{"formula": "a-InGaZnO4 (cooling rate 270 K/ps)", "case": "10 non-hydroxyl O atoms (those within 4 Å of the defect) at interstitial H (charge -1; as a hydroxyl; nearest metals Zn at 2.4 Å, Zn at 2.5 Å, In at 2.7 Å, In at 2.8 Å and Ga at 3.2 Å)", "xc": "DFT-r2SCAN", "remark": "not checked against measurements; a learned potential made the glass; metals trap two of the electrons, and in HSE06 such forms are almost never as stable as charge +1; without the cell's charged background, about 0.2 eV higher per unit of positive charge", "average initial-state O 1s BE shift vs. the same atoms in the defect-free cell [eV]": -0.12}
{"formula": "bare RuO2(110)", "case": "reaction aniline → NHPh* + H* (by N-H scission), 1.18 nm² cell", "xc": "optB88-vdW//r2SCAN+rVV10", "remark": "r2SCAN+rVV10 missed its lab check on barriers; its electronic state is in doubt; r2SCAN+rVV10's magnetism here may be an artefact", "Ea from the adsorbed state [eV]": 0.37, "ETS relative to the separated reactants [eV]": -2.11}
{"formula": "splitting of surface-bound SiH4 into surface-bound SiH3 and H on the Co/Si-terminated (100) face of CoSi already carrying 20.5 adsorbed cobalt atoms per square nanometer", "case": "surface cell area 1.17 nm²", "xc": "RPBE//rev-vdW-DF2", "remark": "it may split as it lands; the barrier may be too low, as DFT didn't follow the whole path", "Ea from the adsorbed reactant [eV]": 0.00}
{"formula": "wurtzite GaN", "sg": "P63mc", "case": "Si on Ga's site, charge +1", "xc": "DFT-HSE06", "Si-N bond length (4 nearest N atoms) [Å]": 1.79, "radial force constant kr between Si and each of its 4 nearest N neighbours [eV/Å²]": 11.1}